Simulation summary

Task: estimate the r2SCAN meta-GGA result for CaCo2As2 (I4/mmm).
Answer: ρ 6.31 g/cm³, decomposition energy (negative if stable) 1 meV atom⁻¹, cohesive energy of the solid 4.05 eV per atom and D(EF) 0.43 per eV per atom

Q: What does r2SCAN meta-GGA give for ThCr2Si2-type LaIr₂Si₂?
A: The ρ is 10.90 g/cm³, the decomposition energy (negative if stable) is -87 meV atom⁻¹, the cohesive energy of the solid is 6.63 eV per atom and the D(EF) is 0.31 per eV per atom.

Task: estimate the r2SCAN meta-GGA result for Na2MnO2 (Cccm).
Answer: ρ 3.28 g/cm³, decomposition energy (negative if stable) 116 meV atom⁻¹ and cohesive energy of the solid 3.80 eV per atom

Q: What does r2SCAN meta-GGA give for Fe₂OCl₄ (Pmmn, #59)?
A: The ρ is 2.57 g/cm³, the decomposition energy (negative if stable) is 32 meV atom⁻¹ and the cohesive energy of the solid is 3.68 eV per atom.

Task: estimate the r²SCAN+rVV10 result for elpasolite Rb₂NaAlF₆ (Fm3̄m, #225).
Answer: ρ 4.02 g/cm³, decomposition energy (negative if stable) -53 meV atom⁻¹ and cohesive energy of the solid 4.70 eV per atom

Task: estimate the r2SCAN meta-GGA result for AgTiO₃ (Im3̄, #204).
Answer: ρ 6.25 g/cm³, decomposition energy (negative if stable) 62 meV atom⁻¹, cohesive energy of the solid 5.21 eV per atom and D(EF) 0.44 per eV per atom

Task: estimate the r2SCAN meta-GGA result for 2H-NaTaS₂.
Answer: ρ 6.33 g/cm³, decomposition energy (negative if stable) 9 meV atom⁻¹ and cohesive energy of the solid 5.10 eV per atom

Task: estimate the r2SCAN meta-GGA result for Li₃ZrN₂ (P3̄m1, #164).
Answer: ρ 4.36 g/cm³, decomposition energy (negative if stable) 288 meV atom⁻¹, cohesive energy of the solid 4.14 eV per atom and D(EF) 0.18 per eV per atom

Task: estimate the r²SCAN+U+rVV10 result for tetragonal perovskite PbVO₃.
Answer: ρ 7.69 g/cm³ and decomposition energy (negative if stable) 0 meV atom⁻¹

Task: estimate the r2SCAN meta-GGA result for spinel LiV₂O₄.
Answer: ρ 4.15 g/cm³, decomposition energy (negative if stable) 12 meV atom⁻¹, cohesive energy of the solid 5.80 eV per atom and D(EF) 0.15 per eV per atom

Q: What does r²SCAN+U give for VOBrF (P4mm, #99)?
A: The ρ is 3.57 g/cm³ and the decomposition energy (negative if stable) is 29 meV atom⁻¹.

Task: estimate the r²SCAN+U result for Sr₂FeMoO₆ (I4/mmm, #139).
Answer: ρ 5.69 g/cm³, decomposition energy (negative if stable) 8 meV atom⁻¹ and D(EF) 0.16 per eV per atom
Experiment gives Sr2FeMoO6 (double perovskite, P4/mmm) a density of 5714 kg/m³.

Task: estimate the r2SCAN meta-GGA result for KMgBe₃F₉ (P6̄, #174).
Answer: ρ 2.40 g/cm³, decomposition energy (negative if stable) 45 meV atom⁻¹ and cohesive energy of the solid 5.07 eV per atom

Task: estimate the r2SCAN meta-GGA result for L12 Ni₃Ga.
Answer: ρ 9.21 g/cm³, decomposition energy (negative if stable) -23 meV atom⁻¹, cohesive energy of the solid 4.48 eV per atom and D(EF) 0.52 per eV per atom

Q: What does r2SCAN meta-GGA give for LiPmO2 (P4/mmm)?
A: The ρ is 6.41 g/cm³.

Task: estimate the DFT (PBE) result for Er3Nb2B10 (P6/mmm) (no spin).
Answer: ρ 8.31 g/cm³ and D(EF) 0.18 per eV per atom

Q: What does r²SCAN+rVV10 give for K₃O(N₃) (P4/mbm, #127)?
A: The ρ is 2.15 g/cm³, the decomposition energy (negative if stable) is 38 meV atom⁻¹ and the cohesive energy of the solid is 3.48 eV per atom.

Q: What does r2SCAN meta-GGA give for δ-WN (P-6m2)?
A: The ρ is 16.13 g/cm³, the cohesive energy of the solid is 6.53 eV per atom and the D(EF) is 0.49 per eV per atom.
In the lab, WN (P-6m2) shows a density of 15940 kg/m³ (hexagonal).

Task: estimate the DFT (PBE) result for NaLu3O4Cl2 (Cmcm).
Answer: ρ 5.97 g/cm³ and cohesive energy of the solid 5.64 eV per atom

Task: estimate the r2SCAN meta-GGA result for NaGeO(PO₄) (Pna2₁, #33).
Answer: ρ 3.60 g/cm³, decomposition energy (negative if stable) 0 meV atom⁻¹ and cohesive energy of the solid 5.01 eV per atom

Task: estimate the r2SCAN meta-GGA result for BaCdPb (P6̄m2, #187).
Answer: ρ 6.94 g/cm³, cohesive energy of the solid 2.54 eV per atom and D(EF) 0.31 per eV per atom

Q: What does rev-vdW-DF2 give for Ag₃SI (Pmc2₁, #26)?
A: The ρ is 6.99 g/cm³ and the decomposition energy (negative if stable) is 33 meV atom⁻¹.
Experimentally, Ag3SI (β, Pm-3m) has a density of 6.86 g/cm³ (single crystal, measured density).

Task: estimate the DFT (PBE) result for CsRaBi (P4/nmm).
Answer: ρ 5.29 g/cm³ and cohesive energy of the solid 2.14 eV per atom

Q: What does r²SCAN+rVV10 give for RbRu₂O₅(OH) (Imm2, #44)?
A: The ρ is 5.48 g/cm³, the decomposition energy (negative if stable) is 160 meV atom⁻¹, the cohesive energy of the solid is 4.48 eV per atom and the D(EF) is 0.11 per eV per atom.

Q: What does r2SCAN meta-GGA give for Li₂Pt₃Cu (P6₃/mmc, #194)?
A: The ρ is 13.44 g/cm³, the cohesive energy of the solid is 4.49 eV per atom and the D(EF) is 0.31 per eV per atom.

Q: What does r²SCAN+U give for Ba3VO3(BO3) (P-1)?
A: The ρ is 4.82 g/cm³.

Q: What does r2SCAN meta-GGA give for BaSrNb₂O₆ (Fm3̄m, #225)?
A: The ρ is 6.24 g/cm³, the decomposition energy (negative if stable) is 6 meV atom⁻¹, the cohesive energy of the solid is 6.47 eV per atom and the D(EF) is 0.24 per eV per atom.

Task: estimate the r2SCAN meta-GGA result for tetragonal perovskite KCrF₃.
Answer: ρ 3.37 g/cm³, decomposition energy (negative if stable) 68 meV atom⁻¹ and cohesive energy of the solid 4.27 eV per atom

Q: What does r2SCAN meta-GGA give for Ti3Cr4As7 (R-3m)?
A: The ρ is 6.04 g/cm³, the decomposition energy (negative if stable) is 5 meV atom⁻¹, the cohesive energy of the solid is 4.12 eV per atom and the D(EF) is 0.46 per eV per atom.

Q: What does DFT (PBE) give for K₂PdP₂ (Cmcm, #63)?
A: The ρ is 2.90 g/cm³, the decomposition energy (negative if stable) is -108 meV atom⁻¹ and the cohesive energy of the solid is 3.03 eV per atom.
Measurements on it find a density of 3.142 g/cm³ (K2PdAs2 type, X-ray).

Q: What does r²SCAN+rVV10 give for Ca₂N (P6₃/mmc, #194)?
A: The ρ is 2.17 g/cm³, the cohesive energy of the solid is 3.99 eV per atom and the D(EF) is 0.259 per eV per atom.

Task: estimate the r²SCAN+D4 result for BiAu₃S₃ (P6₃, #173).
Answer: ρ 9.03 g/cm³ and decomposition energy (negative if stable) 192 meV atom⁻¹